Computed values

SrTe2 (space group Pa-3), (001) surface, 11.9 Å film by GGA-PBE → mean distance to the nearest neighbour 2.958 Å, distance between the film's outermost nuclei 9.698 Å, shortest distance between two atoms 2.787 Å
LuBi, (001) film, about 12 Å thick, with P for the outermost Bi by GGA-PBE → mean distance to the nearest neighbour 2.830 Å, height between the outermost atoms 9.037 Å, distance from a replaced site to the nearest atom of the rest of the film 2.679 Å
boron subarsenide (B$_{6}$As), (10$\bar{1}$1) surface, film 9.7 angstroms in thickness by GGA-PBEsol → mean distance to the nearest neighbour 1.768 Å, distance between the film's outermost nuclei 9.224 Å, shortest distance between two atoms 1.660 Å
Ag3 Ni2(100) slab (space group No. 12), film 7.6 angstroms in thickness by GGA-PBEsol → mean distance to the nearest neighbour 2.571 Å, distance between the film's outermost nuclei 6.290 Å, shortest distance between two atoms 2.498 Å
Bi2 Ge1 Te4 (space group No. 166), 2D sheet, 2 monolayers by rev-vdW-DF2 → mean distance to the nearest neighbour 3.042 Å, height between the outermost atoms 24.90 Å, mean spacing of the layers 13.86 Å
C14 SrMg2 (space group P63/mmc), (10-10) surface, 5.6 Å film by GGA-PBEsol → mean distance to the nearest neighbour 3.250 Å, distance between the film's outermost nuclei 3.849 Å, shortest distance between two atoms 3.052 Å
K2PtCl6-type rubidium hexachlorotitanate(111) slab, film 17.1 angstroms in thickness by GGA-PBEsol → mean distance to the nearest neighbour 2.583 Å, distance between the film's outermost nuclei 14.21 Å, shortest distance between two atoms 2.325 Å
FePt (space group R-3m), (11-20) surface, 9.4 Å film by GGA-PBEsol → mean distance to the nearest neighbour 2.569 Å, distance between the film's outermost nuclei 7.920 Å, shortest distance between two atoms 2.477 Å
Fe2 N1 Ni1 O1(110) slab (space group No. 107), film 7.9 angstroms in thickness by GGA-PBE → mean distance to the nearest neighbour 1.940 Å, distance between the film's outermost nuclei 6.237 Å, shortest distance between two atoms 1.881 Å
rhombohedral germanium selenide (space group No. 160), 2D sheet, 3 monolayers by rev-vdW-DF2 → mean distance to the nearest neighbour 2.588 Å, height between the outermost atoms 9.182 Å, mean spacing of the layers 3.892 Å
Mo1 Si6 W2(100) slab (space group No. 12), film 11.7 angstroms in thickness by GGA-PBEsol → mean distance to the nearest neighbour 2.551 Å, distance between the film's outermost nuclei 10.26 Å, shortest distance between two atoms 2.510 Å
ordered Ca$_{0.5}$Sr$_{0.5}$F$_{2}$(11$\bar{2}$0) slab (space group No. 166), film 5.9 angstroms in thickness by GGA-PBEsol → mean distance to the nearest neighbour 2.327 Å, distance between the film's outermost nuclei 4.036 Å, shortest distance between two atoms 2.252 Å
AuCuSn8 (space group C222), (010) surface, 17.4 Å film by GGA-PBEsol → mean distance to the nearest neighbour 2.745 Å, distance between the film's outermost nuclei 14.35 Å, shortest distance between two atoms 2.675 Å
Se1 Ta2(100) slab (space group No. 129), film 5.0 angstroms in thickness by GGA-PBE → mean distance to the nearest neighbour 2.603 Å, distance between the film's outermost nuclei 3.800 Å, shortest distance between two atoms 2.538 Å
Hf1 S1 Se1 (space group No. 156), 2D sheet, 5 monolayers by PBE+D3(BJ) → mean distance to the nearest neighbour 2.585 Å, height between the outermost atoms 26.76 Å, mean spacing of the layers 5.929 Å
Co1 Fe1(11$\bar{2}$0) slab (space group No. 166), film 5.1 angstroms in thickness by GGA-PBE → mean distance to the nearest neighbour 2.419 Å, distance between the film's outermost nuclei 3.765 Å, shortest distance between two atoms 2.399 Å
Na4SSe (space group P4/mmm), (101) surface, 3.8 Å film by r²SCAN → mean distance to the nearest neighbour 2.814 Å, distance between the film's outermost nuclei 1.801 Å, shortest distance between two atoms 2.788 Å
PdNiGe (space group P4/nmm), (001) surface, 6.3 Å film by GGA-PBE → mean distance to the nearest neighbour 2.501 Å, distance between the film's outermost nuclei 4.132 Å, shortest distance between two atoms 2.448 Å
ordered Ta$_{0.5}$Nb$_{0.5}$P$_{2}$(010) slab (space group No. 8), film 8.1 angstroms in thickness by GGA-PBEsol → mean distance to the nearest neighbour 2.395 Å, distance between the film's outermost nuclei 6.552 Å, shortest distance between two atoms 2.165 Å
Mg3Zn3SSe5 (space group Cm), (010) surface, 18.5 Å film by GGA-PBE → mean distance to the nearest neighbour 2.460 Å, distance between the film's outermost nuclei 16.98 Å, shortest distance between two atoms 2.340 Å
TiB (space group Pnma), (001) surface, 6.9 Å film by GGA-PBE → mean distance to the nearest neighbour 2.013 Å, distance between the film's outermost nuclei 5.716 Å, shortest distance between two atoms 1.727 Å
tantalum carbide, (110) thin film, approx. thickness 8 Å, Hf instead of the outermost Ta by GGA-PBEsol → mean distance to the nearest neighbour 2.160 Å, height between the outermost atoms 6.173 Å, distance from a replaced site to the nearest atom of the rest of the film 2.157 Å
Au1 Ga1 Te2(11$\bar{2}$0) slab (space group No. 156), film 4.4 angstroms in thickness by DFT-LDA → mean distance to the nearest neighbour 2.568 Å, distance between the film's outermost nuclei 3.429 Å, shortest distance between two atoms 2.556 Å
Ge1 Ni1 Ru1 Si1(100) slab (space group No. 4), film 14.0 angstroms in thickness by r²SCAN → mean distance to the nearest neighbour 2.389 Å, distance between the film's outermost nuclei 12.52 Å, shortest distance between two atoms 2.357 Å
Au2CuSn3 (space group P-3m1), (10-10) surface, 3.7 Å film by GGA-PBEsol → mean distance to the nearest neighbour 2.647 Å, distance between the film's outermost nuclei 2.215 Å, shortest distance between two atoms 2.586 Å
Nb1 Si4 W1(100) slab (space group No. 65), film 4.6 angstroms in thickness by r²SCAN → mean distance to the nearest neighbour 2.506 Å, distance between the film's outermost nuclei 2.676 Å, shortest distance between two atoms 2.446 Å
Mo3Se2STe3, sheet by r²SCAN → mean distance to the nearest neighbour 2.547 Å, height between the outermost atoms 3.511 Å, lattice constant a 5.913 Å, mean distance from Se to its 3 nearest neighbours 2.559 Å, mean distance from S to its 3 nearest neighbours 2.418 Å
orthorhombic cesium lead bromide(010) slab, film 4.7 angstroms in thickness by GGA-PBE → mean distance to the nearest neighbour 2.964 Å, distance between the film's outermost nuclei 5.174 Å, shortest distance between two atoms 2.765 Å
ruthenium(0001) slab, film 4.2 angstroms in thickness by GGA-PBEsol → mean distance to the nearest neighbour 2.512 Å, distance between the film's outermost nuclei 1.974 Å, shortest distance between two atoms 2.512 Å
GST124(10$\bar{1}$1) slab (space group No. 166), film 7.3 angstroms in thickness by GGA-PBEsol → mean distance to the nearest neighbour 2.819 Å, distance between the film's outermost nuclei 7.389 Å, shortest distance between two atoms 2.709 Å
titanium disulfide (space group No. 194), 2D sheet, thickness 1 layer by rev-vdW-DF2 → mean distance to the nearest neighbour 2.441 Å, height between the outermost atoms 3.018 Å, lattice constant a 3.323 Å
zabuyelite (lithium carbonate), (001) surface, film 5.8 angstroms in thickness by GGA-PBE → mean distance to the nearest neighbour 1.492 Å, distance between the film's outermost nuclei 3.337 Å, shortest distance between two atoms 1.289 Å